the reaction Ru(dmpd)2* + O* → Ru(CH3C(CH2)CC(CH2)CH3)(dmpd)* + OH* on Ru(10-11), dmpd: 2,4-dimethylpentadienyl | rev-vdW-DF2 (remark: this method missed its lab check) | activation barrier from reactants adsorbed at infinite separation 0.91 eV
CH3C(O)2CHC(CH3)O + O → CH3C(O)2CHC(CH2)O + OH reaction with all species adsorbed on Rh(100) | RPBE//rev-vdW-DF2 (remark: a lower path, on which other bonds change too, may exist) | activation barrier from reactants adsorbed at infinite separation 1.04 eV